Computed values

1. KCr$_{3}$S$_{5}$ (space group C2/m), element: Cr: r²SCAN+U+V (U and V by linear response) r2SCAN+U+V band gap 1.74 eV